Simulation summary

Formula  Case  Functional  Remark  Root-mean-square width of the entire electron spin resonance spectrum arising from indium, gallium and hydrogen hyperfine interactions [mT]  Standard deviation σ of the entire In, Ga and H hyperfine pattern in ESR after removing the nucleus with the largest contribution [mT]  Spin participation ratio (as a fraction of a cell of about 170 atoms)
amorphous InGaZnO4  O vacancy (charge +1; the missing O was bonded to 1 Ga and 2 Zn; nearest metals Zn at 1.8 Å, Ga at 1.8 Å, Zn at 2.3 Å, Zn at 2.6 Å and Zn at 3.2 Å)  LAK on r²SCAN geometries  not checked against measurements; a learned potential made the glass; it may ionize in a larger cell; this form is never the stable one in HSE06  30.1  7.4  0.054